Within ωB97X-D3(BJ), gaseous PtH (name: platinum monohydride) is found to have a platinum–hydrogen distance of 1.528 Å.
the gas-phase ligand exchange PtCl2(CO)2 + SiH2Cl2 → PtHCl(CO)2 + SiHCl3 was studied in ωB97X-D3(BJ), where its Pt-H distance (new bond, first product) equals 1.58 Å, its Mayer bond index for the Pt-H bond formed in the first product equals 0.85, its q_Hirshfeld(Pt) in product 1 equals 0.22 e, its interatomic distance R(Si-Cl) of the newly created bond in the second product equals 2.03 Å, its Mayer bond order of the new Si-Cl bond in the second product equals 1.22 and its Hirshfeld charge of the silicon atom in the second product equals 0.35 e.
Within ωB97X-D3(BJ), the bimolecular gas-phase exchange Pt(CH3)2(CO)2 + BH3 → PtH(CH3)(CO)2 + BH2CH3 is found to have a Pt-H distance (new bond, first product) of 1.60 Å, a Mayer bond index for the Pt-H bond formed in the first product of 0.85, a q_Hirshfeld(Pt) in product 1 of 0.19 e, an interatomic distance R(B-C) of the newly created bond in the second product of 1.56 Å, a Mayer bond order of the new B-C bond in the second product of 1.16 and a Hirshfeld charge of the boron atom in the second product of 0.18 e.